Simulation summary

At the transition-state theory on RPBE with r²SCAN+rVV10's prefactor level, an adsorbed Co monomer on a pseudomorphic Pt double layer on Ru(0001) (remark: not checked against measurements; the adatom is metastable, as it's lower once it enters or rearranges the surface; the added element's arrangement is assumed) shows a per-path rate constant for hopping in the lowest-barrier direction at 25 °C of 3.2e+09 s⁻¹, a per-path rate constant for hopping in the lowest-barrier direction at 100 °C of 1.2e+10 s⁻¹ and a per-path rate constant for hopping in the lowest-barrier direction at 250 °C of 5.5e+10 s⁻¹.
At the transition-state theory on r²SCAN+rVV10 level, a single Au adatom on Ag(111) under 1.5% of biaxial tension (remark: not checked against measurements; only a scale, as the barrier is under 3 kT) shows a per-path rate constant for hopping in the lowest-barrier direction at 100 °C of 8.5e+10 s⁻¹, a per-path rate constant for hopping in the lowest-barrier direction at 250 °C of 1.8e+11 s⁻¹ and a per-path rate constant for hopping in the lowest-barrier direction at 400 °C of 2.8e+11 s⁻¹.
According to transition-state theory on RPBE with r²SCAN+rVV10's prefactor, a Na adatom on Rh(100) (remark: the same calculation in r2SCAN+rVV10 missed its lab check on barriers; only a scale, as the barrier is under 3 kT) has a per-path rate constant for hopping in the lowest-barrier direction at 250 °C of 1.6e+11 s⁻¹ and a per-path rate constant for hopping in the lowest-barrier direction at 400 °C of 2.8e+11 s⁻¹.
According to transition-state theory on PBEsol with r²SCAN+rVV10's prefactor, an isolated Ag adatom on Cu(110) under 1.5% biaxial tensile strain (remark: not checked against measurements) has a per-path rate constant for hopping in the lowest-barrier direction at 25 °C of 2.3e+07 s⁻¹, a per-path rate constant for hopping in the lowest-barrier direction at 100 °C of 2.1e+08 s⁻¹, a per-path rate constant for hopping in the lowest-barrier direction at 250 °C of 2.8e+09 s⁻¹ and a per-path rate constant for hopping in the lowest-barrier direction at 400 °C of 1.1e+10 s⁻¹.